Calculated properties

Formula & Symmetry & System & Method & Remark & ⁶⁷Zn quadrupolar coupling constant C_Q [MHz] & Atomic spin population (Voronoi partitioning) [electrons] \\
\hline
zinc oxide & - & Ag–vacancy complex (Ag(Zn)–Va(Zn)), charge -2, spin 1/2, about Cs symmetry, nucleus: Zn with 4 O at 1.89 to 2.00 Å, 2.96 Å from the atom with the most spin, mean of 2 alike & PBEsol on HSE06 geometries & - & -15.4 & 0.006 \\
monoclinic IGZO & P2/m & Mg–W complex (Mg(Zn)–W(In)), Ga and Zn ordered in rows, charge +1, spin 1, on the In site with 6 O at a mean 2.19 Å, about C1 symmetry, nucleus: Zn with 4 O at 1.96 to 2.04 Å, 3.55 Å from the atom with the most spin & PBEsol on HSE06 geometries & sensitive to the k-mesh & 7.63 & 0.002 \\